Computed values

Fe on Ga's site with added H near the interface of Al2O3 on GaN(0001), in the GaN, 3.4 Å away from interface 1 with Al2O3, gallium face (0001) by r2SCAN (remark: one site in one model; the passivant doesn't stay bonded at the defect; its depth differs with its charge; not checked against measurements) -> hydrogen binding energy relative to the interstitial 5.1 Å inside GaN, with the Fermi level at the valence band maximum of GaN (positive if bound) 0.20 eV